Simulation summary

* R-3m BaNiF6(11-20) on P63/mmc MoTe2(0001): r2SCAN+rVV10 with HSE06 band edges valence band lineup (BaNiF₆ measured from MoTe₂) -3.34 eV, conduction band lineup (BaNiF₆ measured from MoTe₂) -0.563 eV
* Pb in Al at 550 K: r2SCAN meta-GGA Gibbs energy of GB segregation -0.947 eV, strongest segregation energy -1.32 eV, ΔV per solute atom 16.9 Å^3
* fcc Ni (111)/rhombohedral Ca₂PI (0001): r2SCAN+rVV10 closest atomic contact across the interface 2.55 Å, interface dipole 0.683 eV
* Fd-3m ZrMo2(100) on Amm2 BaTiO3(010): r2SCAN+rVV10 closest atomic contact across the interface 2.05 Å, interface dipole -0.126 eV
* cubic K₂O (111)/tetragonal SrWO₄ (001): r2SCAN+rVV10 ideal work of separation 0.288 J/m2, closest atomic contact across the interface 2.67 Å, interface dipole -0.699 eV
* P63/mmc C(0001) on P21/c As2S3(010): r2SCAN+rVV10 (remark: this method failed a lab check: work of separation) ideal work of separation 0.276 J/m2
* AlN/Al0.8125Ga0.1875N on AlN(0001): HSE06+SOC conduction band lineup (Al₀.₈₁₂₅Ga₀.₁₈₇₅N measured from AlN) -0.369 eV, computed band gap Eg of AlN 5.64 eV, computed band gap Eg of Al₀.₈₁₂₅Ga₀.₁₈₇₅N 5.18 eV
* hexagonal NbSi₂ (10-10)/tetragonal AgInSe₂ (101): r2SCAN+rVV10 closest atomic contact across the interface 2.34 Å, interface dipole -1.49 eV
* fcc Cu (111)/trigonal B₂O₃ (01-11): r2SCAN+rVV10 closest atomic contact across the interface 2.29 Å, interface dipole 0.992 eV
* rock-salt NbN (100)/tetragonal TeO₂ (101): r2SCAN+rVV10 (remark: this method failed a lab check: work of separation) ideal work of separation 1.47 J/m2
* Cm ScAl3N4(010) [wurtzite (11-20)] on P42/mnm SnO2(101): r2SCAN+rVV10 ideal work of separation 2.28 J/m2, closest atomic contact across the interface 1.71 Å, interface dipole -2.36 eV
* Ir/Ge (110) Schottky junction: r2SCAN meta-GGA interfacial energy per unit area (γ_int) 0.480 J/m2
* NaCl-type NdN (100)/cubic GaAs (100) junction: r2SCAN+rVV10 with HSE06 band edges (remark: 4f levels left out) valence band lineup (NdN measured from GaAs) -0.526 eV, conduction band lineup (NdN measured from GaAs) -1.34 eV
* P63/mmc Mg(0001) on Pnma SrZrO3(010), fit 4: r2SCAN+rVV10 closest atomic contact across the interface 2.03 Å, interface dipole 1.62 eV
* emplectite BiCuS₂ (001)/rhombohedral CuAlO₂ (01-12) junction: r2SCAN+rVV10 with HSE06 band edges valence band lineup (BiCuS₂ measured from CuAlO₂) 0.423 eV, conduction band lineup (BiCuS₂ measured from CuAlO₂) -1.87 eV
* hexagonal NdGa₂ (0001) contact to orthorhombic NaAlF₄ (010): r2SCAN+rVV10 with HSE06 band edges (remark: this method failed a lab check: a barrier's change between two metals on one substrate; 4f levels left out) n-type barrier height 0.482 eV, p-type barrier height 8.81 eV